Calculated properties

Formula, Space group, Method, Remark, E_f [eV atom⁻¹]
tetragonal intermetallic Sc₂Zr₂Ag, "I4/mmm, #139", PBEsol, -, -0.12
triclinic BeCu₂GeTeSe₃, "P1, #1", PBEsol, -, -0.30
rhombohedral titanium tungsten oxide (Ti₆WO₁₂), "R3̄, #148", r²SCAN, -, -2.99
Li2YScI8, C2/m, optB88-vdW, -, -1.74
TiMoCN, P-6, r²SCAN, -, -0.60
orthorhombic zirconium zinc nitride (Zr₂ZnN), "Cmcm, #63", PET-OMat-S (machine-learned potential), -, -1.10
TiPt8, I4/mmm, optB88-vdW, -, -0.46
tetragonal intermetallic CoIn₂Cu, "P4/mmm, #123", WC, not the ground state; doubtful: it includes the strain energy of another functional's geometry, 0.16